With r²SCAN, we obtain for NbMoCN (P3m1) a density of states within about 0.2 eV of the Fermi level of 0.376 states/eV per atom. With r²SCAN, we obtain for orthorhombic Ga3Na4Ge (Pmm2) a density of states within about 0.2 eV of the Fermi level of 0.342 states/eV per atom. Calculations on Hf4C2AsSe (P-6m2) (-2.25% biaxial strain in the (0001) plane) with GGA-PBEsol yield a density of states within about 0.2 eV of the Fermi level of 0.287 states/eV per atom, an energy relative to the unstrained cell of 16.09 meV/atom and a mean in-plane stress, positive in tension of -7.359 GPa. With HSE, we obtain for AlPbSb (P-3m1) a density of states within about 0.2 eV of the Fermi level of 0.130 states/eV per atom. With r²SCAN, we obtain for hexagonal CuSn6TeSe (P-6) a density of states within about 0.2 eV of the Fermi level of 0.456 states/eV per atom. Calculations on cubic W4TaTi (F-43m) with LAK yield a density of states within about 0.2 eV of the Fermi level of 0.442 states/eV per atom. Calculations on rhombohedral Al2CaSb2 (R-3m) with GGA-PBEsol yield a density of states within about 0.2 eV of the Fermi level of 0.062 states/eV per atom. Calculations on cubic GaCo2Fe (Fm-3m) (+1.6% equibiaxial strain in (001)) with r2SCAN+rVV10 yield a density of states within about 0.2 eV of the Fermi level of 0.426 states/eV per atom, a mean Fermi velocity of 4.651 10⁵ m/s, a spin polarisation near the Fermi level of -13.44 % and a largest spin moment on one atom of 2.927 μB. With GGA-PBEsol, we obtain for hexagonal Ag2Ba (P6/mmm) a density of states within about 0.2 eV of the Fermi level of 0.406 states/eV per atom, a mean Fermi velocity of 5.725 10⁵ m/s, a shear modulus (Hill average) of 16.62 GPa, a Young's modulus (Hill average) of 43.62 GPa, an elastic constant C11 of 75.29 GPa and an elastic constant C12 of 43.52 GPa. With r²SCAN, we obtain for orthorhombic GaPt2Hg2 (Immm) a density of states within about 0.2 eV of the Fermi level of 0.341 states/eV per atom. With HSE, we obtain for tetragonal ordered Fe3Ga0.5In0.5 (P4/mmm) (remark: doubtful: it relaxed to a cell whose proportions differ from the given one's by over 8%) a density of states within about 0.2 eV of the Fermi level of 0.325 states/eV per atom, a spin polarisation near the Fermi level of -33.53 %, a shear modulus (Hill average) of 51.04 GPa, a Young's modulus (Hill average) of 134.0 GPa, an elastic constant C11 of 172.2 GPa and an elastic constant C12 of 75.12 GPa. With r²SCAN, we obtain for monoclinic Ni3S (C2/m) (external pressure of 10 GPa) a density of states within about 0.2 eV of the Fermi level of 0.862 states/eV per atom.